1. Mo5 Nb6 Ti1 (space group Immm, #71): PBEsol formation enthalpy -0.11 eV atom⁻¹
2. arsenopyrite-type iridium pernitride: SevenNet-l3i5 (machine-learned potential) formation enthalpy 0.40 eV atom⁻¹
3. TiNbMoCo (space group Imm2): HSE06 (remark: doubtful: it includes the strain energy of another functional's geometry) formation enthalpy 0.14 eV atom⁻¹
4. ZrTi2V2N5 (space group I4/mmm): PET-OMat-S (machine-learned potential) formation enthalpy -1.43 eV atom⁻¹